{"compound": "Σ17 (223)/[1-10] symmetrical tilt grain boundary in fcc silver", "method": "DFT-r2SCAN", "remark": "a lower structure may exist", "shortest Ag-Ag distance [Å]": 2.78}